## ZnMgO2 (R-3m, #166)
HSE06 results
remark: without LO-TO splitting
highest phonon wavenumber at q = 0 (without LO–TO splitting): 564 cm-1

## MoTeSe (P-3m1, #164), temperature: 300
HSE06+D3 results
c-axis lattice thermal conductivity at 300 K from the Boltzmann transport equation with HSE06: 3.98 W m-1 K-1

## AlCd2CuTe4 (I-4, #82), temperature: 300
Boltzmann equation in the hybrid HSE06 results
HSE06-BTE ⟨κ_l⟩ at 300 K: 4.78 W m-1 K-1
lattice thermal conductivity along the least conductive direction at 300 K (BTE, HSE06): 4.46 W m-1 K-1
κ_ph anisotropy ratio (max/min, 300 K, HSE06-BTE): 1.11
HSE06-BTE average phonon linewidth normalized by frequency at 300 K: 1.40 %
proportion of lattice thermal conductivity due to interband phonon tunnelling at 300 K (Boltzmann transport, HSE06): 2.00 %

## GaNi3Sc4 (R-3m, #166)
r2SCAN results
spin polarization of the current (negative for minority spin): 0.00 %
minimum directional plasma frequency: 4.01 eV
largest principal value of the plasma frequency tensor: 4.51 eV
ρ × λ: 12.9 10⁻¹⁶ Ω m²
ρ_0λ along the optimal transport axis: 12.0 10⁻¹⁶ Ω m²
resistivity–mean free path product along the least favorable axis: 15.0 10⁻¹⁶ Ω m²

## AlSmCaO4 (I4mm, #107)
r2SCAN results
average volume per atom: 11 A^3/atom

## TiOS (P213, #198)
r2SCAN results
crystal density: 4.02 g/cm³
ΔE vs. competing phases: 99 meV atom⁻¹
cohesive energy: 5.81 eV/atom

## Sn2BaS5 (Pccn, #56)
Boltzmann equation in r2SCAN results
ratio of coherence conductivity κ_c to total lattice thermal conductivity κ_L at 300 K (BTE with the r2SCAN functional): 14.83 %
lattice thermal conductivity anisotropy ratio κ_max/κ_min at 300 K (BTE, r2SCAN): 3.46
lowest directional κ_L at 300 K (r2SCAN, phonon BTE): 0.59 W m-1 K-1
mean relative phonon linewidth at 300 K (r2SCAN): 2.7 %
Tr(κ_L)/3 (r2SCAN, T = 300 K): 1.29 W m-1 K-1

## Ga9Pd2Dy3 (Immm, #71)
r2SCAN results
remark: 4f levels left out
computed band gap E_g: 0.0 eV

## Y5SiS4 (I4/m, #87)
r2SCAN results
average volume per atom: 22 A^3/atom

## Bi2Se2S (Pnma, #62)
DD-RSH-CAM with spin-orbit coupling results
computed band gap E_g: 1.0 eV

## GaGe2Sb (I-42d, #122)
r2SCAN results
G-modulus: 40 GPa
modulus of elasticity in tension: 97 GPa

## Mg6SiO8 (Fm-3m, #225)
evGW0 results
computed band gap E_g: 8.8 eV